First-principles data

amorphous InGaZnO_x (In/Ga/Zn molar ratio 4/1/1), O atom (bonded to 4 In; 3.80 Å from the defect) at interstitial H (charge -1; as H on metal; nearest metals Zn at 1.7 Å, In at 1.8 Å, Ga at 2.8 Å, In at 3.3 Å and In at 3.4 Å) / HSE06 on r2SCAN geometries (remark: such values missed their lab check; a learned potential made the glass; usually not the lowest form at this charge) / ¹⁷O quadrupole coupling constant (C_Q) -2.19 MHz
Ga-Zn-O in the amorphous phase (Ga:Zn at. ratio 5:1), O atom (neighbours Ga at 1.84 Å (which has 4 O), Ga at 1.92 Å (4 O), Ga at 1.93 Å (4 O); 2.0 Å from the defect) at an O vacancy holding one H (charge +1; as H on metal; the missing O was bonded to 3 Ga; nearest metals Ga at 1.9 Å, Ga at 2.0 Å, Ga at 2.3 Å, Ga at 3.4 Å and Ga at 3.4 Å) / HSE06 on r2SCAN geometries (remark: such values missed their lab check; a learned potential made the glass) / ¹⁷O quadrupole coupling constant (C_Q) 6.75 MHz / quadrupolar asymmetry 0.41
amorphous In2O3, O atom (bonded to 4 In; 3.92 Å from the defect) at interstitial H (charge -1; as a hydroxyl; nearest metals In at 2.5 Å, In at 2.6 Å, In at 2.6 Å, In at 2.7 Å and In at 3.0 Å) / HSE06 on r2SCAN geometries (remark: such values missed their lab check; a learned potential made the glass; it may ionize in a larger cell; metals trap two of the electrons, and in HSE06 such forms are almost never as stable as charge +1; includes a lasting rearrangement of the glass) / ¹⁷O quadrupole coupling constant (C_Q) 1.90 MHz
amorphous InGaZnO_x (In/Ga/Zn molar ratio 2/1/3), O atom (bonded to 3 In and 1 Ga; 2.23 Å from the defect) at interstitial H (charge -1; as a hydroxyl; nearest metals Zn at 2.5 Å, Zn at 2.5 Å, In at 2.7 Å, Ga at 2.7 Å and Zn at 3.2 Å) / HSE06 on r2SCAN geometries (remark: such values missed their lab check; a learned potential made the glass; it may ionize in a larger cell; metals trap two of the electrons, and in HSE06 such forms are almost never as stable as charge +1; the sign means little, as η is near 1) / ¹⁷O quadrupole coupling constant (C_Q) 2.72 MHz
In-Zn-O in the amorphous phase (In:Zn at. ratio 1:1), O atom (bonded to 1 In and 2 Zn; 2.63 Å from the defect) at interstitial H (charge -1; as a hydroxyl; nearest metals Zn at 2.6 Å, Zn at 2.6 Å, In at 2.7 Å, In at 2.7 Å and Zn at 3.0 Å) / LAK on r2SCAN geometries (remark: such values missed their lab check; a learned potential made the glass; it may ionize in a larger cell; metals trap two of the electrons, and in HSE06 such forms are almost never as stable as charge +1; includes a lasting rearrangement of the glass) / ¹⁷O quadrupole coupling constant (C_Q) 4.23 MHz
Ga2O3 with an amorphous structure, O atom (bonded to 3 Ga; 2.67 Å from the defect) at an O vacancy holding one H (charge +1; as H on metal; the missing O was bonded to 3 Ga; nearest metals Ga at 1.7 Å, Ga at 1.9 Å, Ga at 2.3 Å, Ga at 3.0 Å and Ga at 3.7 Å) / LAK on r2SCAN geometries (remark: such values missed their lab check; a learned potential made the glass) / ¹⁷O quadrupole coupling constant (C_Q) 6.44 MHz
amorphous InGaZnO_x (In/Ga/Zn molar ratio 5/1/6), O atom (bonded to 1 In and 3 Zn; 3.21 Å from the defect) at interstitial H (charge -1; as a hydroxyl; nearest metals Zn at 2.6 Å, In at 2.7 Å, Ga at 2.8 Å, Zn at 2.8 Å and In at 2.8 Å) / r²SCAN (remark: such values missed their lab check; a learned potential made the glass; it may ionize in a larger cell; metals trap two of the electrons, and in HSE06 such forms are almost never as stable as charge +1; the sign means little, as η is near 1) / ¹⁷O quadrupole coupling constant (C_Q) 2.51 MHz / quadrupolar asymmetry 0.94
In-Zn-O in the amorphous phase (In:Zn at. ratio 1:5), O atom (bonded to 4 Zn; 3.51 Å from the defect) at an O vacancy holding one H (charge +1; as H on metal; the missing O was bonded to 1 In and 3 Zn; nearest metals In at 2.0 Å, Zn at 2.1 Å, Zn at 2.3 Å, Zn at 3.1 Å and Zn at 3.2 Å) / LAK on r2SCAN geometries (remark: such values missed their lab check; a learned potential made the glass) / ¹⁷O quadrupole coupling constant (C_Q) -2.81 MHz
In-Zn-O in the amorphous phase (In:Zn at. ratio 1:3), O atom (bonded to 2 In and 2 Zn; 3.00 Å from the defect) at an O vacancy holding one H (charge +1; as H on metal; the missing O was bonded to 1 In and 3 Zn; nearest metals Zn at 2.0 Å, Zn at 2.1 Å, In at 2.4 Å, Zn at 2.8 Å and Zn at 3.4 Å) / LAK on r2SCAN geometries (remark: such values missed their lab check; a learned potential made the glass) / ¹⁷O quadrupole coupling constant (C_Q) 1.32 MHz
amorphous In-Ga oxide (In:Ga = 1:2), O atom (bonded to 3 Ga; 3.14 Å from the defect) at an O vacancy (charge +2; the missing O was bonded to 3 Ga; nearest metals Ga at 2.2 Å, Ga at 2.6 Å, Ga at 2.6 Å, Ga at 3.1 Å and Ga at 3.2 Å) / HSE06 on r2SCAN geometries (remark: such values missed their lab check; a learned potential made the glass; includes a lasting rearrangement of the glass) / ¹⁷O quadrupole coupling constant (C_Q) 5.55 MHz
Ga-Zn-O in the amorphous phase (Ga:Zn at. ratio 1:2), O atom (bonded to 4 Zn at 1.94 to 2.03 Å), defect-free, quenched sample 5 / r2SCAN with semicore states (remark: such values missed their lab check; a learned potential made the glass) / ¹⁷O quadrupole coupling constant (C_Q) 1.32 MHz
amorphous In-Ga-Zn oxide (In:Ga:Zn = 2:1:2), O atom (bonded to 2 Ga and 1 Zn; 2.36 Å from the defect) at an O vacancy (charge +2; the missing O was bonded to 2 In and 1 Ga; nearest metals Ga at 2.0 Å, In at 2.4 Å, In at 2.4 Å, Zn at 3.1 Å and Ga at 3.3 Å) / r²SCAN (remark: such values missed their lab check; a learned potential made the glass) / ¹⁷O quadrupole coupling constant (C_Q) 5.18 MHz / quadrupolar asymmetry 0.84
amorphous InGaZnO_x (In/Ga/Zn molar ratio 2/3/1), O atom (neighbours Ga at 1.80 Å (which has 4 O), In at 2.09 Å (5 O), In at 2.15 Å (5 O); 3.24 Å from the defect) at an O vacancy (charge +2; the missing O was bonded to 2 Ga and 1 Zn; nearest metals Ga at 1.7 Å, Ga at 2.3 Å, Zn at 2.5 Å, Ga at 3.4 Å and Zn at 3.7 Å) / r²SCAN (remark: such values missed their lab check; a learned potential made the glass; includes a lasting rearrangement of the glass) / ¹⁷O quadrupole coupling constant (C_Q) 5.14 MHz / quadrupolar asymmetry 0.73
Ga-Zn-O in the amorphous phase (Ga:Zn at. ratio 1:1), O atom (bonded to 2 Ga and 1 Zn; 2.74 Å from the defect) at interstitial H (charge -1; as H on metal; nearest metals Zn at 1.6 Å, Zn at 1.7 Å, Ga at 2.8 Å, Ga at 3.3 Å and Zn at 3.4 Å) / LAK on r2SCAN geometries (remark: such values missed their lab check; a learned potential made the glass; usually not the lowest form at this charge; includes a lasting rearrangement of the glass) / ¹⁷O quadrupole coupling constant (C_Q) 3.53 MHz
amorphous InGaZnO_x (In/Ga/Zn molar ratio 1/4/1), O atom (bonded to 2 Ga at 1.76 to 1.81 Å), defect-free, quenched sample 7 / LAK on r2SCAN geometries (remark: such values missed their lab check; a learned potential made the glass) / ¹⁷O quadrupole coupling constant (C_Q) 4.27 MHz
amorphous InGaZnO_x (In/Ga/Zn molar ratio 3/2/1), O atom (bonded to 3 In; 3.56 Å from the defect) at an O vacancy (charge +2; the missing O was bonded to 1 In, 2 Ga and 1 Zn; nearest metals Zn at 2.4 Å, Ga at 2.5 Å, In at 2.8 Å, Ga at 2.9 Å and Ga at 3.5 Å) / LAK on r2SCAN geometries (remark: such values missed their lab check; a learned potential made the glass; the sign means little, as η is near 1) / ¹⁷O quadrupole coupling constant (C_Q) 5.23 MHz
Ga-Zn-O in the amorphous phase (Ga:Zn at. ratio 2:1), O atom (bonded to 3 Ga; 2.64 Å from the defect) at an O vacancy holding one H (charge -1; as H on metal; the missing O was bonded to 2 Ga and 2 Zn; nearest metals Ga at 1.8 Å, Zn at 2.1 Å, Zn at 2.1 Å, Ga at 2.4 Å and Ga at 3.3 Å) / HSE06 on r2SCAN geometries (remark: such values missed their lab check; a learned potential made the glass; metals trap two of the electrons; includes a lasting rearrangement of the glass) / ¹⁷O quadrupole coupling constant (C_Q) 5.48 MHz
amorphous InGaZnO_x (In/Ga/Zn molar ratio 1/3/6), O atom (bonded to 2 In and 2 Zn; 3.77 Å from the defect) at an O vacancy with one H 4.0 Å away (charge -1; as H on metal; the missing O was bonded to 2 Ga and 2 Zn; the metals nearest to the vacant site are Ga at 1.3 Å, Zn at 1.8 Å, Zn at 2.0 Å, Zn at 3.1 Å and Ga at 3.6 Å) / r²SCAN (remark: such values missed their lab check; a learned potential made the glass; metals trap two of the electrons, and in HSE06 such forms are almost never as stable as charge +1; includes a lasting rearrangement of the glass) / ¹⁷O quadrupole coupling constant (C_Q) 3.20 MHz / quadrupolar asymmetry 0.14
amorphous InGaZnO_x (In/Ga/Zn molar ratio 3/1/1), O atom (bonded to 1 In, 1 Ga and 2 Zn; to 1 In, 1 Ga and 1 Zn without the defect; 3.34 Å from the defect) at interstitial H (charge -1; as a hydroxyl; nearest metals Ga at 2.6 Å, Ga at 2.7 Å, In at 2.7 Å, In at 2.8 Å and In at 3.2 Å) / HSE06 on r2SCAN geometries (remark: such values missed their lab check; a learned potential made the glass; metals trap two of the electrons, and in HSE06 such forms are almost never as stable as charge +1) / ¹⁷O quadrupole coupling constant (C_Q) 3.74 MHz
amorphous InGaZnO_x (In/Ga/Zn molar ratio 1/3/2), O atom (bonded to 2 In and 2 Ga; 3.40 Å from the defect) at interstitial H (charge +1; as a hydroxyl; nearest metals Zn at 2.5 Å, Zn at 2.5 Å, In at 2.6 Å, In at 2.7 Å and In at 2.8 Å) / LAK on r2SCAN geometries (remark: such values missed their lab check; a learned potential made the glass) / ¹⁷O quadrupole coupling constant (C_Q) -2.73 MHz
In-Ga-O in the amorphous phase (In:Ga at. ratio 1:1), O atom (bonded to 1 In and 2 Ga; 3.33 Å from the defect) at an O vacancy (charge 0; the missing O was bonded to 2 In and 1 Ga; nearest metals Ga at 1.6 Å, In at 2.0 Å, In at 2.3 Å, In at 3.6 Å and In at 3.7 Å) / r²SCAN (remark: such values missed their lab check; a learned potential made the glass) / ¹⁷O quadrupole coupling constant (C_Q) 6.01 MHz / quadrupolar asymmetry 0.29
amorphous In-Ga-Zn oxide (In:Ga:Zn = 1:2:1), O atom (bonded to 2 Ga and 1 Zn at 1.83 to 1.93 Å), defect-free, quenched sample 7 / r2SCAN with semicore states (remark: such values missed their lab check; a learned potential made the glass) / ¹⁷O quadrupole coupling constant (C_Q) 5.66 MHz
In-Ga-O in the amorphous phase (In:Ga at. ratio 2:1), O atom (bonded to 2 In and 1 Ga at 1.85 to 2.18 Å), defect-free, quenched sample 5 / LAK on r2SCAN geometries (remark: such values missed their lab check; a learned potential made the glass) / ¹⁷O quadrupole coupling constant (C_Q) 4.39 MHz
InGaZnO4 with an amorphous structure, O atom (bonded to 2 Ga and 1 Zn; 3.09 Å from the defect) at an O vacancy with one H 2.2 Å away (charge -1; as H on metal; the missing O was bonded to 1 Ga and 2 Zn; the metals nearest to the vacant site are Zn at 1.6 Å, Ga at 1.7 Å, Zn at 1.7 Å, Zn at 2.7 Å and Zn at 3.3 Å) / r²SCAN (remark: such values missed their lab check; a learned potential made the glass; it may ionize in a larger cell; metals trap two of the electrons, and in HSE06 such forms are almost never as stable as charge +1) / ¹⁷O quadrupole coupling constant (C_Q) 4.37 MHz / quadrupolar asymmetry 0.86
In-Ga-O in the amorphous phase (In:Ga at. ratio 1:5), O atom (bonded to 3 Ga at 1.82 to 1.96 Å), defect-free, quenched sample 8 / r2SCAN with semicore states (remark: such values missed their lab check; a learned potential made the glass) / ¹⁷O quadrupole coupling constant (C_Q) 6.21 MHz
amorphous In-Ga-Zn oxide (In:Ga:Zn = 3:1:2), O atom (bonded to 3 In and 1 Ga; 3.83 Å from the defect) at an O vacancy holding two H (charge +2; as one H on metal and a hydroxyl; the missing O was bonded to 1 In and 2 Zn; nearest metals Zn at 1.9 Å, Zn at 2.0 Å, In at 2.1 Å, In at 3.3 Å and Ga at 3.4 Å) / r²SCAN (remark: such values missed their lab check; a learned potential made the glass) / ¹⁷O quadrupole coupling constant (C_Q) -2.63 MHz / quadrupolar asymmetry 0.86
In-Ga-O in the amorphous phase (In:Ga at. ratio 3:1), O atom (bonded to 2 In and 1 Ga; 2.78 Å from the defect) at an O vacancy holding two H (charge 0; as two H on metals; the missing O was bonded to 2 In and 2 Ga; nearest metals Ga at 1.8 Å, In at 2.3 Å, Ga at 2.5 Å, In at 2.6 Å and Ga at 3.5 Å) / HSE06 on r2SCAN geometries (remark: such values missed their lab check; a learned potential made the glass) / ¹⁷O quadrupole coupling constant (C_Q) 5.10 MHz
In-Zn-O in the amorphous phase (In:Zn at. ratio 5:1), O atom (bonded to 3 In and 1 Zn; 3.99 Å from the defect) at interstitial H (charge -1; as H on metal; nearest metals In at 1.9 Å, In at 1.9 Å, In at 3.2 Å, In at 3.2 Å and In at 3.5 Å) / r²SCAN (remark: such values missed their lab check; a learned potential made the glass; usually not the lowest form at this charge; includes a lasting rearrangement of the glass; the sign means little, as η is near 1) / ¹⁷O quadrupole coupling constant (C_Q) 0.99 MHz / quadrupolar asymmetry 0.94
In-Zn-O in the amorphous phase (In:Zn at. ratio 2:1), O atom (bonded to 3 In and 1 Zn at 2.14 to 2.17 Å), defect-free, quenched sample 3 / r2SCAN with semicore states (remark: such values missed their lab check; a learned potential made the glass) / ¹⁷O quadrupole coupling constant (C_Q) 2.84 MHz
amorphous In-Ga-Zn oxide (In:Ga:Zn = 2:1:1), O atom (bonded to 3 In and 1 Ga; 2.92 Å from the defect) at two interstitial H from a split H2 (charge 0; as one H on metal and a hydroxyl; the metals nearest to either H are In at 1.7 Å, Zn at 2.5 Å, Ga at 2.6 Å, In at 2.6 Å and Ga at 3.0 Å) / LAK on r2SCAN geometries (remark: such values missed their lab check; a learned potential made the glass; the structure isn't a minimum in HSE06) / ¹⁷O quadrupole coupling constant (C_Q) 1.20 MHz
amorphous Ga-Zn oxide (Ga:Zn = 1:5), O atom (bonded to 2 Ga and 1 Zn; to 2 Ga and 2 Zn without the defect; 2.92 Å from the defect) at an O vacancy holding one H (charge +1; as H on metal; the missing O was bonded to 2 Ga and 1 Zn; nearest metals Ga at 1.7 Å, Zn at 2.0 Å, Ga at 2.9 Å, Zn at 3.1 Å and Ga at 3.4 Å) / LAK on r2SCAN geometries (remark: such values missed their lab check; a learned potential made the glass; the sign means little, as η is near 1) / ¹⁷O quadrupole coupling constant (C_Q) -3.92 MHz
amorphous In-Zn oxide (In:Zn = 1:2), O atom (bonded to 1 In and 3 Zn; 3.15 Å from the defect) at an O vacancy (charge 0; the missing O was bonded to 5 Zn; nearest metals Zn at 1.7 Å, Zn at 1.8 Å, Zn at 2.0 Å, Zn at 2.1 Å and Zn at 2.5 Å) / LAK on r2SCAN geometries (remark: such values missed their lab check; a learned potential made the glass; it may ionize in a larger cell) / ¹⁷O quadrupole coupling constant (C_Q) 2.52 MHz